Calculated properties

crystal  symmetry  system  functional  result
hexagonal InCu₂Sb  P6̄m2  (112̄0) slab, t_film = 12.6 Å  AM05  surface energy 1.0 J/m2
monoclinic Fe₃Ni₂  C2/m  -  EAM (force field)  lowest optical phonon at the zone centre (negative if imaginary) 93.92 cm⁻¹
monoclinic Pt₂Ni₃  C2/m  (0 0 1) slab, t_film = 4.1 Å  PBEsol  theoretical band gap 0.0 eV
monoclinic Pt₃Se₂Te₄  Cm  neutral Se vacancy (site 2 of 2), 27-atom simulation cell  r2SCAN  mean outward shift of the defect site's first shell of neighbours 0.103 Å; largest shift of a host atom 0.220 Å